[B3LYP-D4/C-PCM with 12 explicit outer waters] [Bi(C3H4N2)(OH)(H2O)4]2+ in water, pentagonal pyramidal, singlet, ligand bound by 1 ring N, protonated at ring N; ligand, in any protonation state: pyrazole: average distance from bismuth to the nitrogen donor in the ligand's ring = 2.477 Å, mean Bi–OH bond distance = 2.133 Å, average Bi–O_w bond distance = 2.519 Å, number of H-bonds donated to outer-shell waters = 9, hydrogen-bond number N_HB (donor: outer waters, acceptor: solute) = 2